{"compound": "Ca2VN3", "space_group": "C2/c", "method": "r2SCAN, from the elastic constants", "polycrystalline longitudinal sound velocity [km/s]": 7.18, "polycrystalline transverse sound velocity [km/s]": 4.01, "Debye characteristic temperature from elastic data [K]": 547}